| Compound | System | Method | Remark | Shortest S–Cu interatomic distance [Å] | q_Bader(S solute) [e] | Change in grain boundary normal expansion with respect to the clean boundary [Å] |
|---|---|---|---|---|---|---|
| sulfur at the Σ3 (111) coherent twin boundary with a [1-10] tilt axis in fcc copper | on Cu sites, solute coverage 3.01 atoms/nm² | r2SCAN | the solute's site lies off the boundary plane | 2.52 | -0.74 | 0.09 |